OH-terminated amorphous SiO₂ (4.1 OH nm⁻²), band of the Si-O stretch of OH bonded to Hf and Si (one mode per cell) at the reacting site after the step O-H* + (O)2Hf(NEtMe)2* → (O)3Hf(NEtMe)* + HNEtMe (earlier: Hf(NEtMe)4 binds at O-H and loses NEtMe as HNEtMe, then the grafted group loses NEtMe as HNEtMe to another O-H), 1.5 nm² cell by GGA-PBEsol (remark: not checked against measurements; one small patch, and a learned potential made the glass; the product may have lower forms; rough, from few k-points) => absolute IR intensity A per cell (E ∥ surface, both directions summed) 340 km/mol
β-Si₃N₄(0001) (NH₂: 6.0 nm⁻², NH: 6.0 nm⁻²), band of the C-C stretch of CH3 bonded to C (mixed with the skeletal bend at C bonded to three C and Hf; one mode per cell) at the reacting site after the step N-H* + Hf(MeCp)2Me(OMe) → N-Hf(MeCp)2(OMe)* + CH4, 1.5 nm² cell by GGA-PBEsol (remark: not checked against measurements; the product may have lower forms; rough, from few k-points) => absolute IR intensity A per cell (E ∥ surface, both directions summed) 29 km/mol